First-principles data

hexagonal gallium nitride, Mg replacing Ga complexed with a N vacancy (Mg_Ga–V_N), charge +1, spin 1/2, about Cs symmetry, nucleus: Ga with 4 N at 1.93 to 1.98 Å, 3.06 Å from the atom with the most spin, mean of 2 alike, the higher in isotropic coupling's size of 2 such by r2SCAN on HSE06 geometries (remark: this charge is never the stable one; rough, as it's sensitive to the k-mesh; the isotropic part lacks core polarization; in a test radical the isotropic part was over 25% off the all-electron value) → isotropic hyperfine parameter a(⁶⁹Ga) 27.6 MHz, ⁶⁹Ga anisotropic hyperfine parameter b (A∥ = a + 2b) 1.85 MHz
beta-gallium oxide, Ga vacancy complexed with an O vacancy (V_Ga–V_O), charge 0, spin 1/2, on the Ga site with 4 O at a mean 1.84 Å and the O site with 3 Ga at a mean 1.91 Å, about Cs symmetry, nucleus: Ga with 6 O at 1.91 to 2.14 Å, 1.98 Å from the atom with the most spin, mean of 2 alike by DD-PBE0 on HSE06 geometries (remark: the isotropic part lacks core polarization) → isotropic hyperfine parameter a(⁶⁹Ga) -84.7 MHz, ⁶⁹Ga anisotropic hyperfine parameter b (A∥ = a + 2b) -0.82 MHz
IGZO (P2/m, monoclinic), Al replacing Zn complexed with a Zn vacancy (Al_Zn–V_Zn), Ga and Zn ordered in rows, charge 0, spin 1/2, about C1 symmetry, nucleus: Ga with 4 O at 1.87 to 1.88 Å, 2.36 Å from the atom with the most spin by r2SCAN on HSE06 geometries (remark: this charge is never the stable one; the isotropic part lacks core polarization; in a test radical the isotropic part was over 25% off the all-electron value) → isotropic hyperfine parameter a(⁶⁹Ga) -67.8 MHz, ⁶⁹Ga anisotropic hyperfine parameter b (A∥ = a + 2b) 1.09 MHz